Lu substituting for Hf complexed with Nb substituting for Hf (Lu(Hf)–Nb(Hf)) in monoclinic HfO2 (space group P21/c) (charge 0, atom: Lu with 7 O at 2.13 to 2.31 Å, part of the defect) was studied in PBEsol ΔSCF on r2SCAN geometries (remark: such values missed their lab check, which had only other elements), where its core-level Lu 4d binding-energy shift (relative to Lu on Hf's site at charge -1) equals 0.31 eV.